First-principles data

[r²SCAN+U] orthorhombic In2CrSbO8 [Cmmm, No. 65]: ΔHf = -1.73 eV atom⁻¹